Ru substituting for one Si atom in the top layer of Si/Ti-terminated TiSi(210), axes b < c < a by rev-vdW-DF2 -> height of Ru above the clean surface's top atoms 0.14 Å, displacement of Ru from the lattice site 0.15 Å, distance from Ru to the nearest Ti 2.41 Å, distance from Ru to the nearest Si 2.50 Å, Bader charge of Ru -1.23 e, largest displacement of a host atom 0.18 Å